Computed values

orthorhombic CdBaSiS₄ (Ama2) | PBEsol | density 3.80 g/cm³ | energy above competing phases 6 meV/atom
trigonal CdBiI₂ (P3̄m1) | r2SCAN+rVV10 | density 6.48 g/cm³ | energy above competing phases 28 meV/atom | cohesive energy 2.20 eV/atom
hexagonal ZrI₂ (P6₃/mmc) | r2SCAN+rVV10 | density 6.15 g/cm³ | energy above competing phases 27 meV/atom | cohesive energy 3.98 eV/atom
hexagonal Mo₃Al₂N₆ (P6₃/mcm) | r2SCAN+rVV10 | density 6.70 g/cm³ | energy above competing phases -28 meV/atom | cohesive energy 5.97 eV/atom
D8₈ Mn₅Si₃ | r2SCAN | density 5.89 g/cm³ | energy above competing phases -60 meV/atom | cohesive energy 4.15 eV/atom | states at Fermi level 0.35 per eV per atom; vs measured: density = 6.024 g/cm³ (Mn5Si3 type)
triclinic KSbSeS (P1) | r2SCAN+rVV10 | density 3.78 g/cm³ | cohesive energy 3.20 eV/atom
orthorhombic Li₂MnCO₃F₂ (Pbam) | r2SCAN | density 3.14 g/cm³ | energy above competing phases 59 meV/atom | cohesive energy 5.02 eV/atom
cubic WBa₃O₆ (Fm3̄m) | r2SCAN | density 6.62 g/cm³ | energy above competing phases 106 meV/atom | cohesive energy 5.95 eV/atom
Tl2TiOS2 (P21/c) | r2SCAN+rVV10 | density 5.95 g/cm³ | energy above competing phases 65 meV/atom | cohesive energy 4.51 eV/atom
monoclinic GaLiO₂ (Cm) | r2SCAN | density 4.24 g/cm³ | energy above competing phases 24 meV/atom | cohesive energy 4.72 eV/atom; vs measured: GaLiO2 (orthorhombic, class 2mm, Pna21): density = 4.19 g/cm³
tetragonal Zn₂HgTe₂I₂ (P4̄m2) | r2SCAN+rVV10 | density 5.95 g/cm³ | energy above competing phases 25 meV/atom | cohesive energy 2.18 eV/atom
trigonal CdTm₂O₂Cl₄ (P3̄m1) | r2SCAN+D4 | density 5.61 g/cm³ | energy above competing phases 4 meV/atom
rhombohedral In₃O₃N (R3̄m) | r2SCAN | density 7.03 g/cm³ | energy above competing phases 42 meV/atom | cohesive energy 4.24 eV/atom
rhombohedral AlCo₄Cu₅O₁₀ (R3̄m) | r2SCAN+U | density 6.23 g/cm³ | energy above competing phases 0 meV/atom
rhombohedral Bi₈Cu₃LiTe₂ (R3̄m) | r2SCAN+rVV10 | density 8.76 g/cm³ | energy above competing phases 85 meV/atom | cohesive energy 2.91 eV/atom | states at Fermi level 0.073 per eV per atom
tetragonal Ta₂BiO₆ (P4/mmm) | PBEsol | density 8.91 g/cm³ | states at Fermi level 0.59 per eV per atom
AlSb (P63mc) | r2SCAN | density 4.19 g/cm³ | energy above competing phases -267 meV/atom | cohesive energy 3.34 eV/atom; vs measured: AlSb (ZnS type, F-43m): cohesive energy = 160 kcal/mol (atomization enthalpy at 298 K, thermochemical cycle); AlSb (cubic, F-43m): density = 4.26 g/cm³ (298 K)
BiV3O9 (C2/c) | r2SCAN+rVV10 | density 3.56 g/cm³ | energy above competing phases 61 meV/atom | cohesive energy 5.57 eV/atom
Mg3Se2S (P63/mmc) | r2SCAN+rVV10 | density 3.75 g/cm³ | energy above competing phases 26 meV/atom | cohesive energy 3.84 eV/atom
LiMgScWN4 (Pc) | r2SCAN | density 5.35 g/cm³ | energy above competing phases 32 meV/atom | cohesive energy 5.52 eV/atom
triclinic V₆Cu₂O₁₅ (P1̄) | r2SCAN | density 4.20 g/cm³ | energy above competing phases -7 meV/atom | cohesive energy 5.70 eV/atom | states at Fermi level 0.16 per eV per atom
Mg4RhCu (P6222) | revTPSS | density 4.07 g/cm³ | states at Fermi level 0.43 per eV per atom
triclinic Nb₃MgO₅ (P1̄) | r2SCAN+U | density 5.52 g/cm³
tetragonal ZnW₂V₂Ti₂ (I4/mmm) | LDA | density 10.48 g/cm³ | energy above competing phases 35 meV/atom | states at Fermi level 1.09 per eV per atom
orthorhombic PbKAs (Pnma) | r2SCAN+rVV10 | density 5.45 g/cm³ | energy above competing phases 50 meV/atom | cohesive energy 2.77 eV/atom
rhombohedral NbZr₄Mg₃N₈ (R3̄m) | r2SCAN | density 5.90 g/cm³ | energy above competing phases 53 meV/atom | cohesive energy 6.13 eV/atom | states at Fermi level 0.19 per eV per atom
triclinic SnCa₄SrSi₂O₈I₄ (P1) | r2SCAN | density 4.01 g/cm³ | energy above competing phases 26 meV/atom | cohesive energy 5.20 eV/atom
orthorhombic V₂TiB₂N (Pmmn) | r2SCAN | density 5.60 g/cm³ | energy above competing phases 27 meV/atom | cohesive energy 6.43 eV/atom | states at Fermi level 0.37 per eV per atom
Rb4Th2(P2Se6)3 (P-1) | r2SCAN+rVV10 | density 4.64 g/cm³ | energy above competing phases -31 meV/atom | cohesive energy 3.77 eV/atom
CsPuO4 (P21/c) | r2SCAN | density 6.60 g/cm³ | energy above competing phases -32 meV/atom | cohesive energy 4.97 eV/atom
rhombohedral LuGdO₃ (R3̄) | r2SCAN | density 8.76 g/cm³ | cohesive energy 7.12 eV/atom
tetragonal AlAu₄Pt₂ (I4/mmm) | r2SCAN | density 17.59 g/cm³ | energy above competing phases 12 meV/atom | cohesive energy 4.44 eV/atom | states at Fermi level 0.25 per eV per atom